Computed values

amorphous InGaZnO4 (cooled at 270 K/ps), Ga atom (bonded to 4 O; 3.17 Å from the defect) at interstitial H (charge -1; as a hydroxyl; nearest metals Ga at 2.4 Å, In at 2.5 Å, Zn at 2.6 Å, In at 2.7 Å and Zn at 2.7 Å)
functional: HSE06 on r²SCAN geometries
remark: such values missed their lab check; a learned potential made the glass; it may ionize in a larger cell; metals trap two of the electrons, and in HSE06 such forms are almost never as stable as charge +1; includes a lasting rearrangement of the glass
C_Q (e²qQ/h) of ⁷¹Ga: 21.6 MHz

amorphous form of Ga2O3, Ga atom (bonded to 5 O at 1.83 to 1.98 Å), pristine, quenched model 1
functional: LAK on r²SCAN geometries
remark: such values missed their lab check; a learned potential made the glass; the sign means little, as η is near 1
C_Q (e²qQ/h) of ⁷¹Ga: -17.0 MHz